## gallium(III) arsenide, F_As, net spin 0 μB at charge +2 and 1 μB at charge +1
HISS results
remark: one charge is never the lowest (negative U)
generalized coordinate change ΔQ, charge states +2/+1: 4.95 amu^½ Å
peak atomic displacement for the +2/+1 charge-state pair: 0.53 Å

## SiH₂I₂(ads) on Si-terminated t-MoSi₂(112) (Cl precoverage = 8.1 nm⁻²), 1.24 nm² cell
rev-vdW-DF2 results
remark: this method missed its lab check on clean surfaces; the surface itself rearranges; the layer has a lower arrangement that the search missed; may include a further rebuilding of the surface
ΔE_ads (negative for stable adsorption): -0.47 eV
ΔE_ads relative to the clean surface (positive = weaker adsorption): 0.16 eV

## tetragonal BTO in P4mm, tetragonal, Au_Ti
HSE06 results
remark: the perfect host is probably unstable at 0 K
most positive stable charge state: 1 e
lowest stable charge state q: -3 e

## TaCl₅ adsorbed on a bare AlN(101̄0) slab, coverage 1.08 per nm², intact
r2SCAN+rVV10 results
remark: not checked against measurements; partly dissociated, with a bond stretched by over 18%; at best metastable, as a reacted form is lower in r2SCAN+rVV10
binding energy to the surface (negative if bound): -5.59 eV

## wurtzite AlN co-doped with Si on 2.08% of cation sites and C on 2.08% of anion sites, stress-free, one quasi-random Al47SiCN47 cell, lowest unconstrained path found for polarization reversal in 48 formula units
r2SCAN+rVV10 results
remark: not checked against measurements
energy barrier for polarization reversal: 90.1 meV per formula unit

## MoP in P-6m2, free-standing 2.05 nm diameter [0001] nanowire, 73 atoms per repeat, as Mo37P36
RPBE on rescaled r2SCAN geometries results
remark: not checked against measurements
energy ΔE above the bulk crystal at T = 0 K with Mo metal as the reservoir for atoms in excess of stoichiometry: 0.364 eV atom⁻¹
excess energy normalised by nominal surface area (T = 0 K, extra atoms referred to molybdenum metal): 2.05 J/m²

## titanium mononitride in Fm3̄m, cubic, Crᵢ diffusion
RPBE on r2SCAN geometries results
remark: not checked against measurements
migration barrier in all three dimensions: 0.60 eV
transition-state solution energy of Cr, highest saddle, vs. elemental bulk Cr: 7.81 eV

## surface obtained by adding 6.7 Br atoms per nm² to bare Al(110), recoil ejection of AlBr from the surface, kick along the outward normal to the group AlBr as a whole with ligands that it shared with its neighbours, which has 7 Al-Al, 1 Al-Br and 1 Br-Al bonds to the surface and whose Al lies 2.24 Å below the highest atom, 0.90 nm² cell at 0 K, one trajectory after a recoil of 3.651 eV
r2SCAN molecular dynamics results
ΔE_pot(t = 22.71 fs): 0.68 eV
ΔE_pot(t = 46.06 fs): 1.07 eV
ΔE_pot(t = 71.76 fs): 1.31 eV
ΔE_pot(t = 102.48 fs): 1.50 eV
ΔE_pot(t = 129.75 fs): 1.73 eV
ΔE_pot(t = 160.92 fs): 1.85 eV